Computed values

PET-OMAD-S (machine-learned potential) predicts that Na$_{3}$In$_{3}$Se$_{2}$S$_{4}$ (C2/m, No. 12) has a volume of 22.0 Å³/atom.